crystal, system, method, remark, transition level above valence band of amorphous In2O3 (-1/-2) [eV]
O_i point defect near the interface of a-HfO2 on a-In2O3, "inside the amorphous HfO2 film, 3.4 Å off interface 2, 0 state bonded to 3 hafnium and 1 oxygen, -2 state bonded to 3 hafnium", TASK, one site in one model; a metastable level in HSE06; its depth differs with its charge; the same calculation in HSE06 missed its lab check, 1.22